Formula  Symmetry  Case  Theory  Remark  Result
(100) ordered Si0.5Ge0.5 surface  Pmma  9.9 Å film, hydrogen-capped  optB86b-vdW  -  ionization potential (IP) 4.68 eV
Mg3CuO4  Pm-3m  Fe substituting for Mg, 1 in 12  PBEsol  doubtful  substitution energy 3.87 eV
SnP2S6  R3  two-dimensional crystal, 1 layer  HSE06@PBE  -  theoretical direct gap E_g,dir 2.262 eV
ordered PbSe0.75Te0.25  C2/m  -  revPBE  -  theoretical direct gap E_g,dir 0.511 eV